r²SCAN+rVV10 gives a polar orthorhombic Hf₀.₅Zr₀.₅O₂(111) thin film (space group Pca2_1) with iridium (111) top and bottom electrodes shorted together (6 cation planes thick, ordered alloy, fcc Ir strained to fit the film, abrupt single-domain model, polarization counted from cubic fluorite, with 1/2 H added for each outermost cation at its top interface, polarized toward the top interface, at the interface that the polarization points toward) (remark: not checked against measurements) a N_contacts/A for Zr(film)–Ir(electrode) of 15.5 per nm², a shortest Zr(film)–Ir(electrode) distance of 2.92 angstrom, an interatomic distance averaged over Zr(film)···Ir(electrode) contacts of 3.39 angstrom, a N_contacts/A for Hf(film)–Ir(electrode) of 13.3 per nm², a shortest Hf(film)–Ir(electrode) distance of 2.96 angstrom and an interatomic distance averaged over Hf(film)···Ir(electrode) contacts of 3.39 angstrom.